Relaxed structures from a DFT study of these cases:
- an O vacancy with added H near the interface of orthorhombic Hf0.5Zr0.5O2(100) on amorphous Al2O3
- an O vacancy near the interface of orthorhombic Hf0.5Zr0.5O2(100) on amorphous Al2O3

They can include metastable forms and reference structures, such as a clean host or a free molecule. Learned potentials proposed many of the starting structures, and made any amorphous part.

A periodic cell (Al54HHf25O180Zr25, charge +2, net moment 1 μB), relaxed in r2SCAN:
285
Lattice="11.3069 0 0 0.0483 11.343 0 0 0 24.4208" pbc="T T T"
O 7.13 4.014 0.022
O 2.337 5.87 0
O 6.201 1.627 0.084
O 3.634 8.172 0.118
O 7.574 8.654 0.101
O 4.478 10.792 0.104
O 1.394 3.396 0.177
O 4.674 4.506 0.204
O 8.768 6.138 0.223
O 10.069 10.104 0.371
O 8.974 2.165 0.502
O 11.038 6.45 0.469
O 1.786 10.964 0.535
Zr 6.419 11.124 0.934
Zr 1.905 1.623 1.136
Zr 4.146 6.393 1.068
Zr 8.867 4.199 1.177
Zr 11.072 8.452 1.291
Hf 9.867 0.623 1.544
Hf 5.517 3.05 1.457
Hf 1.088 5.026 1.466
Hf 7.531 7.231 1.538
Hf 3.258 9.732 1.462
O 3.78 1.835 1.8
O 8.169 10.939 1.97
O 10.652 4.035 2.079
O 1.546 8.594 2.068
O 5.904 6.183 2.244
O 9.44 7.907 2.429
O 0.4 1.13 2.507
O 2.808 5.628 2.539
O 5.091 10.211 2.475
O 7.295 3.407 2.55
O 6.056 1.222 2.69
O 3.852 8.001 2.737
O 1.622 3.398 2.793
O 8.351 5.667 2.794
O 10.601 10.217 2.827
O 0.364 6.391 3.079
O 7.093 8.535 3.109
O 2.64 10.946 3.115
O 9.382 1.759 3.217
O 4.87 3.936 3.222
Zr 4.345 0.646 3.724
Zr 8.798 9.668 3.72
Zr 11.137 2.883 3.806
Zr 2.103 7.426 3.798
Zr 6.574 5.132 3.878
Hf 7.544 1.844 4.075
Hf 3.07 4.082 4.131
Hf 9.87 6.366 4.08
Hf 5.311 8.663 4.097
Hf 0.808 10.899 4.106
O 3.159 2.02 4.63
O 0.931 8.859 4.645
O 7.698 11.117 4.621
O 9.987 4.336 4.661
O 5.43 6.622 4.705
O 0.135 1.276 5.144
O 2.397 5.824 5.137
O 9.2 8.097 5.093
O 4.67 10.396 5.13
O 6.926 3.532 5.19
O 5.788 1.308 5.365
O 1.294 3.552 5.417
O 8.083 5.836 5.389
O 3.539 8.134 5.384
O 10.343 10.378 5.416
O 8.829 2.023 5.83
O 4.336 4.296 5.845
O 11.117 6.571 5.809
O 6.609 8.857 5.808
O 2.067 11.078 5.84
Zr 1.935 1.789 6.422
Zr 8.73 4.086 6.423
Zr 4.212 6.374 6.416
Zr 10.989 8.637 6.403
Zr 6.491 10.909 6.394
Hf 9.964 0.618 6.734
Hf 5.479 2.876 6.747
Hf 0.951 5.15 6.732
Hf 7.747 7.427 6.717
Hf 3.246 9.702 6.751
O 3.775 1.707 7.297
O 10.566 3.995 7.308
O 6.067 6.264 7.254
O 1.518 8.586 7.302
O 8.304 10.816 7.305
O 2.717 5.665 7.725
O 0.439 1.11 7.758
O 7.241 3.417 7.778
O 9.504 7.956 7.768
O 5.038 10.204 7.814
O 6.138 1.156 8.032
O 8.431 5.678 8.008
O 3.889 7.965 8.007
O 10.63 10.206 8.044
O 1.595 3.393 8.058
O 9.38 1.783 8.485
O 4.878 3.979 8.492
O 0.355 6.297 8.467
O 7.144 8.515 8.473
O 2.67 10.799 8.519
Zr 6.589 5.179 9.024
Zr 2.108 7.391 9.013
Zr 4.381 0.586 9.054
Zr 11.086 2.884 9.058
Zr 8.819 9.722 9.087
Hf 0.806 10.82 9.312
Hf 7.572 1.892 9.407
Hf 3.078 4.014 9.369
Hf 9.857 6.411 9.351
Hf 5.357 8.593 9.414
O 5.324 6.55 9.824
O 3.167 1.967 9.927
O 0.895 8.797 9.936
O 10.054 4.402 10.014
O 7.719 11.206 9.965
O 0.147 1.2 10.329
O 2.403 5.734 10.252
O 6.982 3.617 10.377
O 9.275 8.132 10.434
O 4.72 10.346 10.534
O 8.027 5.932 10.567
O 5.726 1.37 10.713
O 1.282 3.479 10.727
O 3.484 8.08 10.678
O 10.33 10.43 10.674
O 6.775 8.918 11.033
O 8.872 2.088 11.147
O 4.322 4.233 11.227
O 11.059 6.634 11.241
O 2.054 10.91 11.22
Zr 1.884 1.564 11.535
Zr 4.048 6.276 11.64
Zr 8.596 4.217 11.674
Zr 11.038 8.729 11.651
Zr 6.528 10.897 11.706
Hf 0.764 5.051 11.899
Hf 7.837 7.444 11.971
Hf 10.01 0.723 12.071
Hf 3.388 9.563 12.129
Hf 5.332 2.759 12.231
O 5.873 6.834 12.321
O 8.462 10.782 12.649
O 10.416 4.13 12.677
O 2.286 5.985 12.727
O 3.422 1.967 12.767
O 1.438 8.607 12.838
O 0.391 1.635 12.934
O 7.096 3.421 12.992
O 8.297 5.779 13.138
O 6.124 0.929 13.218
O 9.516 8.192 13.225
O 5.23 9.781 13.199
O 10.93 10.373 13.317
O 3.78 7.725 13.441
H 7.237 8.149 13.761
O 9.433 1.967 13.887
O 1.349 3.896 13.872
Al 5.576 7.749 13.876
O 2.88 10.464 13.91
Al 10.964 2.98 13.956
Al 9.264 9.892 14.029
O 4.405 3.822 14.098
Al 2.077 7.177 14.084
Al 2.88 2.929 14.168
Al 1.211 9.93 14.261
Al 7.93 2.72 14.363
O 0.269 6.406 14.506
Al 6.507 0.271 14.815
Al 7.658 5.709 14.786
O 5.909 6.071 14.78
Al 10.129 7.388 14.797
Al 4.268 9.954 14.991
Al 4.453 5.165 15.205
O 7.97 10.517 15.184
O 2.743 5.814 15.334
O 1.631 8.438 15.328
O 8.112 4.126 15.429
Al 0.961 4.975 15.412
O 7.058 1.764 15.49
O 5.365 8.529 15.463
O 10.186 9.061 15.494
O 2.336 2.186 15.565
O 10.814 3.863 15.594
O 8.846 6.651 15.742
O 0.829 11.007 15.687
O 5.166 11.286 15.793
Al 1.69 0.964 16.525
O 3.307 9.924 16.513
Al 9.386 3.964 16.678
Al 11.129 9.979 16.691
O 4.439 4.864 16.949
Al 8.299 10.271 16.93
Al 6.147 8.14 17.005
Al 2.288 8.633 16.978
Al 7.346 1.952 17.191
O 1.18 5.215 17.234
O 9.098 2.309 17.287
O 7.879 8.627 17.343
O 6.65 6.443 17.42
Al 2.931 5.63 17.517
O 9.877 10.895 17.487
Al 4.392 11 17.476
O 7.349 0.246 17.724
Al 8.562 6.887 17.697
O 2.828 0.639 17.842
O 0.505 1.417 17.774
O 3.131 7.351 17.79
O 6.464 3.203 17.879
Al 5.944 4.839 17.898
O 0.822 9.172 17.884
O 5.355 9.395 17.93
O 9.004 5.078 17.988
Al 10.148 1.207 18.212
O 10.358 7.156 18.247
Al 0.222 5.84 18.601
O 5.102 0.311 18.97
Al 1.685 1.079 19.183
O 3.126 5.325 19.327
Al 0.079 8.319 19.329
Al 6.918 0.074 19.444
O 1.23 6.966 19.515
Al 5.003 9.194 19.611
O 5.875 4.931 19.663
O 7.992 6.811 19.705
O 10.189 2.08 19.789
O 1.687 2.827 19.778
O 10.851 4.712 19.777
Al 3.073 7.219 19.782
Al 9.041 5.111 19.942
O 4.995 7.46 19.886
O 3.231 9.179 19.857
O 0.554 11.186 19.991
O 8.753 0.141 20.057
O 9.853 8.9 20.129
O 4.457 2.824 20.323
O 8.121 3.676 20.311
Al 3.06 3.865 20.272
Al 6.319 6.449 20.335
Al 4.488 1.069 20.428
O 6.798 1.609 20.351
Al 0.08 3.176 20.412
Al 6.273 3.364 20.449
O 6.403 10.007 20.351
O 2.806 0.522 20.504
Al 8.586 1.944 20.641
Al 2.07 10.232 20.75
Al 10.258 10.593 20.653
O 0.846 8.925 20.991
Al 8.913 7.706 21.129
O 9.305 5.976 21.55
O 3.047 7.154 21.836
O 5.022 0.299 21.97
O 2.524 4.287 21.97
O 7.74 8.724 22.025
O 0.206 2.75 22.127
O 6.422 6.265 22.079
Al 6.335 10.295 22.1
O 6.207 3.53 22.267
O 8.715 2.051 22.413
Al 0.27 8.111 22.419
O 2.776 10.094 22.438
O 10.309 10.569 22.41
O 0.464 6.34 22.458
O 5.303 8.901 22.579
Al 2.128 5.89 22.665
Al 3.601 8.552 22.805
Al 1.781 2.965 22.923
O 9.859 7.983 22.854
Al 3.654 0.142 23.092
Al 6.601 7.789 23.111
Al 10.071 5.959 23.223
O 2.716 1.581 23.399
Al 7.264 2.523 23.365
Al 10.173 2.454 23.409
Al 6.033 4.989 23.381
Al 8.85 9.578 23.388
O 7.428 10.862 23.407
O 10.017 4.203 23.768
Al 0.256 10.688 23.803
O 0.785 8.915 23.865
O 11.144 1.101 24.237
O 5.982 6.676 24.356

A periodic cell (Al54HHf25O180Zr25, charge +2, net moment 1 μB), relaxed in r2SCAN:
285
Lattice="11.3069 0 0 0.0483 11.343 0 0 0 24.4208" pbc="T T T"
O 6.202 1.584 0.094
O 7.107 3.961 0.066
O 3.623 8.184 0.104
O 7.508 8.706 0.107
O 4.489 10.769 0.084
O 1.4 3.404 0.173
O 4.69 4.476 0.214
O 8.621 6.125 0.154
O 10.075 10.091 0.371
O 8.946 2.17 0.457
O 11.127 6.453 0.513
O 1.805 10.985 0.526
Zr 6.422 11.084 0.925
Zr 4.141 6.383 1.038
Zr 1.91 1.64 1.138
Zr 8.865 4.263 1.14
Zr 11.094 8.328 1.215
Hf 5.54 3.038 1.449
Hf 1.075 5.067 1.409
Hf 3.245 9.732 1.449
Hf 9.866 0.623 1.534
Hf 7.54 7.221 1.49
O 3.786 1.815 1.809
O 8.166 10.947 1.963
O 10.649 4.03 2.063
O 1.54 8.598 2.06
O 5.922 6.176 2.222
O 9.436 7.928 2.411
O 0.404 1.141 2.495
O 2.792 5.642 2.522
O 5.08 10.216 2.468
O 7.306 3.415 2.563
O 6.066 1.214 2.699
O 3.857 8.002 2.729
O 1.627 3.396 2.785
O 8.366 5.678 2.79
O 10.572 10.277 2.85
O 0.367 6.402 3.103
O 7.087 8.544 3.104
O 2.636 10.943 3.12
O 9.384 1.767 3.204
O 4.872 3.939 3.214
Zr 4.343 0.65 3.704
Zr 8.794 9.669 3.688
Zr 11.137 2.899 3.771
Zr 6.583 5.136 3.849
Zr 2.104 7.436 3.774
Hf 7.549 1.853 4.058
Hf 3.065 4.093 4.098
Hf 9.873 6.385 4.06
Hf 5.316 8.667 4.072
Hf 0.797 10.906 4.085
O 3.166 2.029 4.631
O 0.935 8.869 4.647
O 7.708 11.124 4.626
O 9.992 4.351 4.661
O 5.433 6.625 4.695
O 0.141 1.286 5.135
O 2.404 5.832 5.127
O 9.206 8.108 5.088
O 4.679 10.401 5.128
O 6.93 3.541 5.187
O 5.789 1.316 5.363
O 1.294 3.564 5.407
O 8.079 5.847 5.385
O 3.54 8.141 5.386
O 10.354 10.385 5.431
O 8.839 2.036 5.827
O 4.334 4.303 5.843
O 11.118 6.58 5.821
O 6.611 8.862 5.811
O 2.076 11.088 5.846
Zr 1.943 1.797 6.392
Zr 8.739 4.096 6.395
Zr 4.218 6.378 6.387
Zr 11.001 8.646 6.385
Zr 6.5 10.916 6.368
Hf 9.977 0.629 6.711
Hf 5.485 2.886 6.72
Hf 0.963 5.159 6.704
Hf 7.757 7.439 6.695
Hf 3.257 9.713 6.733
O 3.779 1.721 7.305
O 10.573 4.018 7.315
O 6.067 6.283 7.261
O 1.531 8.6 7.311
O 8.31 10.831 7.309
O 2.722 5.679 7.715
O 0.447 1.121 7.752
O 7.242 3.429 7.763
O 9.511 7.964 7.759
O 5.047 10.214 7.818
O 6.145 1.169 8.026
O 1.608 3.402 8.047
O 8.44 5.681 8.002
O 3.91 7.968 8.017
O 10.639 10.212 8.042
O 9.39 1.801 8.481
O 4.887 4.002 8.493
O 0.38 6.303 8.478
O 7.154 8.524 8.477
O 2.683 10.809 8.525
Zr 4.388 0.603 9.033
Zr 11.095 2.897 9.033
Zr 6.592 5.186 8.993
Zr 2.126 7.402 8.994
Zr 8.823 9.74 9.062
Hf 3.083 4.025 9.344
Hf 9.878 6.413 9.315
Hf 0.811 10.833 9.287
Hf 7.579 1.911 9.379
Hf 5.367 8.612 9.401
O 3.19 1.991 9.934
O 5.377 6.574 9.884
O 0.908 8.807 9.945
O 10.081 4.415 10.033
O 7.733 11.232 9.963
O 2.461 5.75 10.242
O 0.158 1.207 10.318
O 7.017 3.637 10.355
O 9.296 8.133 10.404
O 4.736 10.353 10.547
O 8.051 5.936 10.552
O 5.738 1.392 10.71
O 1.293 3.498 10.715
O 3.496 8.087 10.689
O 10.329 10.438 10.663
O 6.826 8.952 11.036
O 8.885 2.104 11.145
O 2.067 10.919 11.216
O 4.36 4.258 11.258
O 11.045 6.644 11.261
Zr 1.891 1.577 11.511
Zr 4.049 6.28 11.637
Zr 11.047 8.736 11.623
Zr 8.601 4.204 11.663
Zr 6.552 10.92 11.682
Hf 0.735 5.04 11.897
Hf 7.865 7.42 11.88
Hf 10.025 0.734 12.05
Hf 3.381 9.581 12.107
Hf 5.321 2.745 12.249
O 5.921 6.965 12.385
O 10.396 4.13 12.703
O 2.267 5.986 12.699
O 8.467 10.827 12.657
O 3.412 1.958 12.771
O 1.432 8.605 12.831
O 0.405 1.64 12.92
O 7.103 3.404 12.994
O 8.25 5.804 13.138
O 6.089 0.908 13.214
O 9.391 8.215 13.229
O 5.237 9.734 13.237
O 10.935 10.36 13.295
O 3.733 7.699 13.467
O 9.458 1.944 13.885
O 1.341 3.902 13.856
Al 5.443 7.702 13.929
O 2.881 10.466 13.895
Al 10.977 2.966 13.965
Al 9.281 9.924 14.019
O 4.395 3.782 14.126
Al 2.035 7.159 14.076
Al 2.855 2.912 14.17
H 7.197 8.345 14.213
Al 1.213 9.918 14.251
Al 7.962 2.707 14.354
O 0.235 6.401 14.497
Al 6.51 0.26 14.804
Al 7.636 5.666 14.796
O 5.869 6.046 14.78
Al 10.087 7.382 14.783
Al 4.277 9.99 14.962
Al 4.415 5.124 15.226
O 7.949 10.468 15.168
O 2.719 5.797 15.308
O 1.622 8.428 15.321
O 8.147 4.103 15.43
Al 0.952 4.968 15.416
O 7.101 1.734 15.466
O 5.449 8.538 15.479
O 10.193 9.051 15.461
O 2.271 2.195 15.566
O 10.825 3.836 15.605
O 8.792 6.667 15.723
O 0.83 10.992 15.669
O 5.164 11.301 15.787
Al 1.637 0.967 16.53
O 3.348 9.878 16.485
Al 9.407 3.911 16.71
Al 11.131 9.962 16.675
Al 8.291 10.243 16.925
O 4.409 4.849 16.966
Al 2.292 8.619 16.968
Al 6.159 8.116 17.071
Al 7.356 1.932 17.173
O 1.176 5.221 17.234
O 9.099 2.268 17.336
O 6.647 6.412 17.425
O 7.88 8.605 17.365
O 9.866 10.855 17.452
Al 4.387 10.993 17.475
Al 2.918 5.628 17.555
O 7.323 0.22 17.686
Al 8.572 6.868 17.714
O 2.805 0.609 17.815
O 0.458 1.372 17.792
O 6.463 3.202 17.798
O 3.159 7.348 17.77
Al 5.924 4.816 17.909
O 0.838 9.18 17.872
O 5.361 9.399 17.941
O 9.061 5.075 17.98
O 10.362 7.184 18.227
Al 10.101 1.127 18.321
Al 0.21 5.858 18.59
O 5.101 0.325 18.963
Al 1.668 1.082 19.172
O 3.141 5.337 19.344
Al 0.087 8.333 19.323
Al 6.923 0.097 19.412
O 1.246 6.984 19.477
Al 5.033 9.199 19.634
O 1.712 2.841 19.749
O 5.876 4.902 19.669
O 8.011 6.791 19.7
O 10.233 2.15 19.813
O 10.879 4.757 19.803
Al 3.087 7.232 19.796
O 8.861 0.202 19.897
O 5.031 7.459 19.866
O 3.255 9.185 19.852
Al 9.072 5.129 19.983
O 0.55 11.185 19.982
O 9.853 8.899 20.138
O 6.857 1.615 20.325
O 4.481 2.818 20.341
O 8.127 3.708 20.311
Al 3.087 3.865 20.274
Al 6.334 6.423 20.337
O 6.455 10.028 20.337
Al 4.471 1.065 20.423
Al 0.128 3.222 20.429
O 2.796 0.528 20.48
Al 6.295 3.358 20.506
Al 8.631 1.995 20.628
Al 2.08 10.235 20.744
Al 10.277 10.588 20.655
O 0.849 8.932 20.974
Al 8.924 7.703 21.148
O 9.32 5.997 21.579
O 3.054 7.171 21.803
O 5.023 0.295 21.948
O 2.544 4.296 21.952
O 7.75 8.709 22.033
O 0.245 2.775 22.136
O 6.434 6.239 22.074
Al 6.342 10.303 22.092
O 6.262 3.493 22.303
O 8.762 2.052 22.39
O 0.474 6.353 22.439
Al 0.285 8.112 22.413
O 2.793 10.108 22.417
O 10.294 10.581 22.403
O 5.305 8.897 22.527
Al 2.136 5.904 22.642
Al 3.603 8.562 22.797
Al 1.818 2.986 22.931
O 9.877 7.997 22.903
Al 3.665 0.148 23.095
Al 6.59 7.776 23.099
Al 10.066 6.003 23.296
O 2.748 1.599 23.394
Al 7.339 2.47 23.43
Al 10.203 2.473 23.406
Al 6.058 4.965 23.402
Al 8.851 9.592 23.402
O 7.449 10.886 23.37
O 10.036 4.225 23.775
O 0.822 8.947 23.83
Al 0.251 10.688 23.815
O 11.146 1.107 24.237
O 5.92 6.683 24.324
O 2.413 5.84 24.373

A periodic cell (Al54HHf25O180Zr25, net moment 1 μB), relaxed in r2SCAN:
285
Lattice="11.3069 0 0 0.0483 11.343 0 0 0 24.4208" pbc="T T T"
O 6.197 1.593 0.089
O 7.109 3.966 0.059
O 3.622 8.185 0.107
O 7.521 8.691 0.102
O 4.486 10.773 0.086
O 1.398 3.406 0.167
O 4.689 4.479 0.211
O 8.623 6.121 0.158
O 10.078 10.082 0.376
O 8.947 2.171 0.462
O 11.128 6.451 0.51
O 1.806 10.987 0.522
Zr 6.417 11.101 0.941
Zr 4.142 6.388 1.047
Zr 1.911 1.644 1.141
Zr 8.864 4.261 1.152
Zr 11.097 8.32 1.228
Hf 1.077 5.069 1.417
Hf 9.867 0.622 1.543
Hf 5.54 3.046 1.456
Hf 7.545 7.22 1.499
Hf 3.249 9.736 1.457
O 3.787 1.823 1.798
O 8.166 10.948 1.955
O 10.653 4.029 2.057
O 1.546 8.6 2.058
O 5.928 6.166 2.216
O 9.438 7.928 2.414
O 0.409 1.142 2.494
O 2.795 5.644 2.523
O 5.085 10.22 2.467
O 7.308 3.417 2.56
O 6.066 1.22 2.693
O 3.863 8.006 2.727
O 1.629 3.401 2.785
O 8.368 5.679 2.794
O 10.568 10.284 2.854
O 0.368 6.41 3.093
O 7.088 8.545 3.1
O 2.641 10.947 3.116
O 9.386 1.772 3.2
O 4.872 3.941 3.213
Zr 4.349 0.651 3.722
Zr 8.797 9.669 3.707
Zr 11.144 2.899 3.785
Zr 2.111 7.439 3.786
Zr 6.584 5.14 3.867
Hf 7.553 1.857 4.07
Hf 3.068 4.094 4.114
Hf 9.877 6.385 4.076
Hf 5.321 8.669 4.088
Hf 0.801 10.909 4.097
O 3.168 2.029 4.622
O 0.936 8.869 4.639
O 7.71 11.128 4.615
O 9.998 4.352 4.654
O 5.43 6.627 4.686
O 0.142 1.289 5.131
O 2.404 5.835 5.124
O 9.209 8.111 5.091
O 4.682 10.405 5.126
O 6.934 3.544 5.184
O 5.795 1.319 5.354
O 1.306 3.562 5.413
O 8.088 5.85 5.387
O 3.545 8.143 5.38
O 10.366 10.386 5.43
O 8.842 2.036 5.819
O 4.341 4.305 5.838
O 11.122 6.58 5.812
O 6.618 8.862 5.801
O 2.078 11.089 5.838
Zr 1.956 1.796 6.421
Zr 8.74 4.098 6.415
Zr 4.216 6.381 6.407
Zr 11.002 8.647 6.403
Zr 6.507 10.923 6.391
Hf 9.983 0.631 6.724
Hf 5.484 2.88 6.742
Hf 0.959 5.158 6.725
Hf 7.755 7.444 6.718
Hf 3.252 9.713 6.752
O 6.074 6.279 7.243
O 3.791 1.719 7.298
O 10.576 4.008 7.302
O 1.53 8.586 7.296
O 8.329 10.817 7.284
O 0.454 1.125 7.748
O 2.721 5.681 7.709
O 7.246 3.438 7.76
O 9.518 7.965 7.768
O 5.052 10.201 7.808
O 6.183 1.159 8
O 8.442 5.691 8.007
O 3.898 7.97 8.004
O 10.649 10.218 8.042
O 1.607 3.404 8.056
O 9.393 1.812 8.463
O 4.887 3.994 8.49
O 0.36 6.299 8.466
O 7.149 8.532 8.47
O 2.673 10.789 8.517
Zr 6.597 5.195 9.015
Zr 2.121 7.383 9.008
Zr 4.429 0.558 9.072
Zr 11.1 2.891 9.053
Zr 8.841 9.74 9.082
Hf 0.826 10.814 9.314
Hf 7.59 1.905 9.388
Hf 3.097 3.981 9.382
Hf 9.866 6.428 9.351
Hf 5.356 8.608 9.418
O 5.333 6.558 9.826
O 3.172 1.954 9.941
O 0.889 8.78 9.924
O 7.801 11.242 9.95
O 10.076 4.422 10.016
O 2.41 5.712 10.243
O 0.144 1.2 10.312
O 7.024 3.641 10.346
O 9.273 8.145 10.44
O 8.033 5.95 10.566
O 4.613 10.323 10.588
O 5.729 1.425 10.691
O 1.279 3.469 10.725
O 3.462 8.053 10.681
O 10.351 10.427 10.675
O 6.766 8.929 11.022
O 8.898 2.12 11.138
O 4.331 4.229 11.236
O 11.063 6.639 11.238
O 2.001 10.877 11.251
Zr 1.885 1.542 11.524
Zr 4.047 6.266 11.641
Zr 11.047 8.733 11.644
Zr 6.5 10.9 11.64
Zr 8.599 4.225 11.66
Hf 0.758 5.043 11.88
Hf 7.83 7.455 11.97
Hf 10.005 0.722 12.051
Hf 3.388 9.544 12.141
Hf 5.32 2.724 12.25
O 5.87 6.854 12.323
O 8.475 10.804 12.645
O 10.415 4.142 12.684
O 2.272 5.972 12.726
O 3.403 1.962 12.781
O 0.382 1.639 12.927
O 1.428 8.585 12.857
O 7.094 3.419 12.981
O 8.296 5.783 13.137
O 6.067 0.932 13.202
O 9.512 8.193 13.219
O 5.223 9.739 13.269
O 10.934 10.368 13.32
O 3.771 7.693 13.45
H 7.24 8.141 13.778
O 9.434 1.971 13.885
Al 10.96 2.977 13.948
O 1.339 3.897 13.883
Al 5.57 7.774 13.877
O 2.872 10.463 13.922
Al 9.259 9.896 14.008
O 4.383 3.817 14.119
Al 2.065 7.17 14.083
Al 2.86 2.922 14.175
Al 7.928 2.715 14.347
Al 1.206 9.924 14.256
O 0.258 6.404 14.521
Al 6.491 0.239 14.768
Al 7.653 5.697 14.779
O 5.909 6.061 14.779
Al 10.112 7.383 14.786
Al 4.264 9.942 14.995
Al 4.446 5.169 15.203
O 7.953 10.487 15.167
O 2.733 5.813 15.348
O 1.63 8.434 15.336
O 8.11 4.111 15.431
Al 0.947 4.968 15.413
O 7.071 1.726 15.456
O 5.335 8.494 15.495
O 10.176 9.05 15.489
O 2.308 2.187 15.577
O 10.807 3.85 15.601
O 8.836 6.643 15.741
O 0.822 10.997 15.687
O 5.171 11.275 15.795
Al 1.666 0.957 16.53
O 3.304 9.929 16.525
Al 9.382 3.935 16.688
Al 11.119 9.966 16.682
Al 8.285 10.25 16.909
O 4.434 4.867 16.95
Al 6.135 8.124 17.023
Al 2.286 8.636 16.98
Al 7.343 1.929 17.155
O 1.172 5.214 17.236
O 9.09 2.282 17.31
O 7.869 8.61 17.345
O 6.65 6.427 17.435
Al 2.924 5.638 17.503
O 9.859 10.868 17.47
Al 4.393 11.004 17.476
O 7.333 0.228 17.701
Al 8.563 6.872 17.689
O 2.823 0.649 17.839
O 0.474 1.38 17.786
O 6.462 3.193 17.822
O 3.136 7.357 17.788
Al 5.939 4.82 17.896
O 0.819 9.178 17.886
O 5.361 9.4 17.942
O 9.03 5.071 17.988
O 10.354 7.167 18.245
Al 10.112 1.159 18.269
Al 0.216 5.848 18.594
O 5.104 0.324 18.971
Al 1.672 1.084 19.178
O 3.133 5.33 19.317
Al 0.077 8.323 19.329
Al 6.924 0.089 19.423
O 1.235 6.974 19.498
Al 5.024 9.194 19.625
O 5.878 4.906 19.662
O 8.003 6.797 19.71
O 10.215 2.125 19.797
O 1.698 2.837 19.759
O 10.868 4.739 19.794
Al 3.08 7.224 19.778
O 5.016 7.456 19.875
O 3.247 9.185 19.854
O 8.819 0.18 19.96
Al 9.059 5.128 19.968
O 0.551 11.189 19.994
O 9.851 8.898 20.142
O 6.836 1.614 20.337
O 4.471 2.822 20.339
O 8.127 3.698 20.313
Al 3.075 3.87 20.261
Al 6.328 6.429 20.331
O 6.437 10.022 20.346
Al 4.475 1.068 20.427
Al 0.106 3.205 20.423
O 2.797 0.528 20.492
Al 6.29 3.36 20.494
Al 8.614 1.976 20.63
Al 2.076 10.234 20.746
Al 10.269 10.589 20.659
O 0.846 8.931 20.98
Al 8.919 7.698 21.146
O 9.322 5.991 21.574
O 3.053 7.167 21.808
O 2.533 4.296 21.946
O 5.02 0.297 21.957
O 7.75 8.708 22.033
O 0.23 2.765 22.131
O 6.432 6.241 22.071
Al 6.338 10.302 22.098
O 6.254 3.501 22.296
O 8.753 2.052 22.394
O 0.473 6.35 22.441
Al 0.282 8.109 22.417
O 2.792 10.102 22.419
O 10.298 10.575 22.409
O 5.305 8.895 22.54
Al 2.134 5.902 22.645
Al 3.603 8.557 22.8
Al 1.806 2.984 22.924
O 9.875 7.99 22.901
Al 3.658 0.146 23.097
Al 6.594 7.776 23.102
Al 10.063 5.999 23.297
O 2.74 1.599 23.385
Al 7.327 2.48 23.424
Al 10.192 2.469 23.413
Al 6.054 4.971 23.403
Al 8.85 9.587 23.407
O 7.445 10.88 23.377
O 10.032 4.222 23.774
O 0.821 8.941 23.833
Al 0.251 10.683 23.822
O 11.141 1.104 24.238
O 5.917 6.683 24.322
O 2.414 5.84 24.375
